Calculated properties

formula, symmetry, case, method, remark, result, experiment
AgF₆Rb₂Sc, Fm3̄m, -, AM05, -, calculated largest energy gap near the Fermi level 3.222 eV; calculated electronic gap between occupied and empty levels 3.222 eV, -
stannite copper cadmium tin selenide, I4̄2m, -, M08-HX, doubtful, calculated largest energy gap near the Fermi level 3.258 eV, "band gap 0.94 eV (stannite, direct)"
AsHSr, R3m, "neutral O interstitial defect, 48-atom cell", HSE06 hybrid DFT, -, calculated largest energy gap near the Fermi level 1.409 eV; calculated electronic gap between occupied and empty levels 1.409 eV, -
dinickel orthosilicate spinel, -, "Sn substitutional on Ni, 1 in 8", HISS, doubtful, calculated largest energy gap near the Fermi level 2.171 eV, -